Computed values

HSE06 hybrid DFT run on YSc2InN4 (P2/m, No. 10) finished: unit-cell edge length a = 5.644 Å, lattice parameter b = 3.284 Å, cell length c = 5.702 Å, crystal density = 5.836 g/cm³, average distance from each atom to its closest neighbor = 2.284 Å, ∠(a, c) of the conventional cell = 109.7 deg